WC gives Hf2O9Pb3Zr (space group Pmm2) a mean electron effective mass of 0.30 electron masses.
DFT (PBE) gives GeN4Si2 (space group P2_1/m) (shear strain of +2.4% between the [100] and [010] directions) a mean electron effective mass of 0.42 electron masses.
DFT-LDA predicts that ordered Si0.5Ge0.5 (space group Cm) (-1.2% uniaxial strain parallel to [010]) has a mean electron effective mass of 0.25 electron masses.
DFT (r2SCAN) gives a two-dimensional (2D) nanosheet of ITeY a mean electron effective mass of 0.72 electron masses.
DFT (PBE) predicts that Ba2OFCl (space group Cmme) has a mean electron effective mass of 0.50 electron masses.
DFT (PBE) gives ordered Al0.25In0.5Ga0.25N (space group Cm) (shear strain of +2.25% between the [010] and [100] directions) a mean electron effective mass of 0.10 electron masses.
GFN1-xTB (tight binding) gives C6GeSi5 (space group P3m1) (uniaxial strain ∥ [11-20]: +3%, transverse dimensions constant) a mean electron effective mass of 0.68 electron masses.
WC gives ordered HfGe0.5Si0.5O4 (space group I-4) a mean electron effective mass of 1.13 electron masses.